Simulation summary

Pb2Sn2SSe3 in C2/m
functional: r2SCAN
lattice constant a: 7.414 Å
lattice constant b: 4.278 Å
lattice constant c: 14.20 Å
density: 6.896 g/cm³
mean distance to the nearest neighbour: 3.006 Å
mean distance from Se to its 6 nearest neighbours: 3.037 Å

LuVO4 in C2/c
functional: OFR2
theoretical widest gap near the Fermi level: 2.632 eV
theoretical gap between filled and empty levels: 2.632 eV
experiment: LuVO4 (I41/amd): band gap = 3.8 eV (single crystal)

orthorhombic Zr<sub>2</sub>Ti<sub>3</sub>CrN<sub>6</sub> in Amm2, neutral vacancy on the N sublattice (site 3 of 6), calculated in a cell of 24 atoms
functional: PBEsol
mean outward shift of the defect site's first shell of neighbours: 0.035 Å
largest shift of a host atom: 0.073 Å

rhombohedral FeCoPtNi(11-20) surface in R3m, d<sub>slab</sub> = 6.5 Å
functional: HSE06
theoretical band gap: 0.00 eV

H2PbAlO2F3 in P-1, N substituting for O (3-fold site), 1 in 8
functional: PBEsol
net spin moment of the cell: 1 μB

hexagonal Hf<sub>2</sub>ZnC(10-10) surface in P6<sub>3</sub>/mmc, d<sub>slab</sub> = 11.2 Å
functional: r2SCAN
work function: 3.89 eV

monoclinic TeSO<sub>4</sub> in Cc
functional: HSE06
theoretical widest gap near the Fermi level: 4.308 eV
theoretical gap between filled and empty levels: 4.308 eV

monoclinic Zr<sub>8</sub>CO<sub>3</sub> in C2/m, neutral vacancy on the Zr sublattice (site 1 of 3), calculated in a cell of 36 atoms
functional: PBEsol
density of states within about 0.4 eV of the Fermi level: 0.683 states/eV per atom

tetragonal Y<sub>2</sub>ScCu<sub>3</sub> in P4/mmm
functional: PBEsol
formation energy: -0.23 eV/atom

ThCr2Si2-type TbFe2Ge2 in I4/mmm, (100) surface plane, t_film = 5.9 Å
functional: HSEsol
work function: 4.14 eV

rhombohedral V<sub>2</sub>Mo<sub>2</sub>Al<sub>3</sub> in R-3m
functional: r2SCAN
volume: 14.5 Å³/atom

cubic Laves phase LaPt<sub>2</sub>, Au dopant on a Pt site, 1/16 substitution
functional: r2SCAN
lattice constant a: 7.840 Å
mean distance from the doped site to its 6 nearest neighbours: 2.784 Å
change in volume per atom: 0.810 %

monoclinic ordered W<sub>0.5</sub>Mo<sub>0.5</sub>S<sub>2</sub> in Cm, 2D sheet, 1 monolayer
functional: PET-OMat-S+D3(BJ) (machine-learned potential)
cleavage energy: 0.49 J/m2

tetragonal Sr<sub>3</sub>AlO<sub>4</sub>H in I4/mcm, neutral vacancy on the Al sublattice, calculated in a cell of 36 atoms
functional: r²SCAN+D4
net spin moment of the cell: 3 μB
largest spin moment on one atom: 0.721 μB

orthorhombic Co<sub>3</sub>Ni<sub>5</sub> in Pmm2, neutral Co-on-Ni antisite (site 4 of 5), calculated in a cell of 32 atoms
functional: PBEsol
density of states within about 0.4 eV of the Fermi level: 1.186 states/eV per atom
spin polarisation near the Fermi level: -65.30 %
net spin moment of the cell: 33.67 μB
largest spin moment on one atom: 1.726 μB

orthorhombic Zr<sub>2</sub>Ru<sub>3</sub>PdSi<sub>3</sub> in Amm2, neutral vacancy on the Zr sublattice, 36-atom supercell, referenced to the pure elements
functional: HSE06
remark: doubtful: it includes the strain energy of another functional's geometry
formation energy: 3.68 eV